crystal & system & theory & remark & result \\
\hline
amorphous Al2O3 with 7.2 OH per nm² & bis(cyclopentadienyl)dimethylhafnium adsorbed, 1.11 nm² cell & r²SCAN+rVV10 & includes a surface proton's move; one patch of a glass that a learned potential made; the slab has a lower form & shortest distance from the molecule's Hf to the surface's O 2.30 Å; maximum relative elongation of the molecule's Hf–C bonds on adsorption 6 %; net molecular charge in the adsorbed state (Bader partitioning) -0.03 e \\
amorphous MoO₃ with 4.1 OH/nm² (model of the native oxide on Mo) & tetrakis(dimethylamido)hafnium adsorbed on a full inhibitor layer of ethanol (bound by EtOH + OH* → C2H5O* + H2O; 3.4 per nm²), 1.46 nm² cell & r²SCAN+rVV10 & one patch of a glass that a learned potential made & shortest distance from the molecule's Hf to the surface's O 2.19 Å; shortest distance from the molecule's N to the surface's Mo 2.12 Å; shortest hafnium–oxygen distance, from the molecule to an inhibitor 2.14 Å; height of the precursor Hf atom above the topmost heavy atom of the undisturbed layer -0.7 Å; net molecular charge in the adsorbed state (Bader partitioning) 1.15 e \\
amorphous Ta₂O₅ with 4.7 OH/nm² & Hf(NO3)4 adsorbed, 1.27 nm² cell & r²SCAN+rVV10 & one patch of a glass that a learned potential made; the slab has a lower form & shortest distance from the molecule's Hf to the surface's O 2.06 Å; shortest distance from the molecule's O to the surface's H 1.75 Å; maximum relative elongation of the molecule's Hf–O bonds on adsorption 8 %; net molecular charge in the adsorbed state (Bader partitioning) -0.16 e \\
amorphous SiO2 with 4.1 OH per nm² & HfI4 adsorbed, 1.45 nm² cell & r²SCAN+rVV10 & one patch of a glass that a learned potential made; the reference surface relaxed to a lower form; the slab has a lower form & shortest distance from the molecule's Hf to the surface's O 2.27 Å; maximum relative elongation of the molecule's Hf–I bonds on adsorption 6 %; net molecular charge in the adsorbed state (Bader partitioning) -0.02 e \\
hydroxylated (-111) surface of monoclinic ZrO₂, with 4.5 bridging OH groups per nm² & trichloro(cyclopentadienyl)hafnium adsorbed, 1.33 nm² cell & r²SCAN+rVV10 & includes a rearrangement of the surface & shortest distance from the molecule's Hf to the surface's O 2.11 Å; shortest distance from the molecule's Cl to the surface's Zr 2.78 Å; shortest distance from the molecule's Cl to the surface's H 1.97 Å; maximum relative elongation of the molecule's Hf–Cl bonds on adsorption 12 %; net molecular charge in the adsorbed state (Bader partitioning) -0.10 e \\